First-principles data

r2SCAN run on hexagonal AlHf₃N₂ [P6₃/mmc] finished: surface formation energy of the most favourable termination of the easiest face at the N-rich extreme = 1.81 J/m², electron work function for the energetically most favorable surface orientation and termination in the nitrogen-rich limit = 3.41 eV
r2SCAN run on Y3ZrN4 [C2/m], rich: N finished: surface formation energy of the most favourable termination of the easiest face at the N-rich extreme = 1.23 J/m², electron work function for the energetically most favorable surface orientation and termination in the nitrogen-rich limit = 1.79 eV
r2SCAN run on hexagonal GaTi₃N₂ [P6₃/mmc] finished: surface formation energy of the most favourable termination of the easiest face at the N-rich extreme = 1.69 J/m², electron work function for the energetically most favorable surface orientation and termination in the nitrogen-rich limit = 3.56 eV
r2SCAN run on monoclinic Sc₃Hf₂N₄ [C2/m] finished: surface formation energy of the most favourable termination of the easiest face at the N-rich extreme = 1.48 J/m², electron work function for the energetically most favorable surface orientation and termination in the nitrogen-rich limit = 2.87 eV
r2SCAN run on TiTaN [P-3m1], rich: N finished: surface formation energy of the most favourable termination of the easiest face at the N-rich extreme = 2.12 J/m², electron work function for the energetically most favorable surface orientation and termination in the nitrogen-rich limit = 3.89 eV
r2SCAN run on AlHf4N3 [P63/mmc] finished: surface formation energy of the most favourable termination of the easiest face at the N-rich extreme = 1.90 J/m², electron work function for the energetically most favorable surface orientation and termination in the nitrogen-rich limit = 3.09 eV
r2SCAN run on Zr5N6 [C2/m] finished: surface formation energy of the most favourable termination of the easiest face at the N-rich extreme = 1.30 J/m², electron work function for the energetically most favorable surface orientation and termination in the nitrogen-rich limit = 2.60 eV
r2SCAN run on rhombohedral ordered Hf₀.₅Zr₀.₅N [R3̄m] finished: surface formation energy of the most favourable termination of the easiest face at the N-rich extreme = 1.48 J/m², electron work function for the energetically most favorable surface orientation and termination in the nitrogen-rich limit = 2.33 eV
r2SCAN run on hexagonal YHf₃N₄ [P6₃/mmc] finished: surface formation energy of the most favourable termination of the easiest face at the N-rich extreme = 1.75 J/m², electron work function for the energetically most favorable surface orientation and termination in the nitrogen-rich limit = 5.75 eV
r2SCAN run on rock-salt HfN [Fm3̄m] finished: surface formation energy of the most favourable termination of the easiest face at the N-rich extreme = 1.61 J/m², electron work function for the energetically most favorable surface orientation and termination in the nitrogen-rich limit = 2.11 eV
r2SCAN run on tetragonal MgZr₄N₅ [I4/m] finished: surface formation energy of the most favourable termination of the easiest face at the N-rich extreme = 1.51 J/m², electron work function for the energetically most favorable surface orientation and termination in the nitrogen-rich limit = 2.24 eV
r2SCAN run on orthorhombic ZrTa₂N₄ [Cmcm] finished: surface formation energy of the most favourable termination of the easiest face at the N-rich extreme = 1.55 J/m², electron work function for the energetically most favorable surface orientation and termination in the nitrogen-rich limit = 3.63 eV
r2SCAN run on rhombohedral Zr₃N [R3̄c] finished: surface formation energy of the most favourable termination of the easiest face at the N-rich extreme = 1.74 J/m², electron work function for the energetically most favorable surface orientation and termination in the nitrogen-rich limit = 3.68 eV
r2SCAN run on orthorhombic Sc₃AsN [Cmcm] finished: surface formation energy of the most favourable termination of the easiest face at the N-rich extreme = 1.17 J/m², electron work function for the energetically most favorable surface orientation and termination in the nitrogen-rich limit = 3.33 eV
r2SCAN run on orthorhombic Hf₃InN [Cmcm] finished: surface formation energy of the most favourable termination of the easiest face at the N-rich extreme = 1.43 J/m², electron work function for the energetically most favorable surface orientation and termination in the nitrogen-rich limit = 4.23 eV
r2SCAN run on Sc3Ti2N4 [C2/m] finished: surface formation energy of the most favourable termination of the easiest face at the N-rich extreme = 1.47 J/m², electron work function for the energetically most favorable surface orientation and termination in the nitrogen-rich limit = 2.86 eV
r2SCAN run on orthorhombic Zr₃ZnN [Cmcm] finished: surface formation energy of the most favourable termination of the easiest face at the N-rich extreme = 1.80 J/m², electron work function for the energetically most favorable surface orientation and termination in the nitrogen-rich limit = 3.71 eV
r2SCAN run on orthorhombic Hf₃ZnN [Cmcm] finished: surface formation energy of the most favourable termination of the easiest face at the N-rich extreme = 1.95 J/m², electron work function for the energetically most favorable surface orientation and termination in the nitrogen-rich limit = 3.91 eV
r2SCAN run on monoclinic ZrTa₃N₆ [P2₁/m], rich: N finished: surface formation energy of the most favourable termination of the easiest face at the N-rich extreme = 1.69 J/m², electron work function for the energetically most favorable surface orientation and termination in the nitrogen-rich limit = 5.88 eV
r2SCAN run on trigonal Sc₂Hf₃N₄ [P3̄m1] finished: surface formation energy of the most favourable termination of the easiest face at the N-rich extreme = 1.59 J/m², electron work function for the energetically most favorable surface orientation and termination in the nitrogen-rich limit = 2.90 eV